rev-vdW-DF2//r2SCAN+rVV10 predicts that the reaction Sn-O-H* + SiH(NMe2)3 → Sn-O-SiH(NMe2)2* + HNMe2 (next cycle's ligand exchange; following O-H* + SnCl4 → O-SnCl3* + HCl and then O-SnCl3* + H2O → O-SnCl2(OH)* + HCl and then O-SnCl2(OH)* + H2O → O-SnCl(OH)2* + HCl and then O-SnCl(OH)2* + H2O → O-Sn(OH)3* + HCl; the grafted Sn is bonded to one O and one OH of the surface) on (101) surface of α-cristobalite SiO2 with 4.9 Q³ silanols per nm² (computational cell spanning 1.63 nm^2) (remark: r2SCAN+rVV10 missed its lab check on barriers; a lower path may exist; the barrier may be largely the molecule's release from another site; the starting surface has a lower form) has an activation energy Ea measured from the adsorbed state of 0.53 eV, a transition-state energy relative to the separated reactants of -0.51 eV, a ΔE‡_rev (adsorbed products → TS) of 1.45 eV and an overall barrier for reaction and desorption, taken as the largest uphill energy difference from any earlier to any later state of 0.70 eV.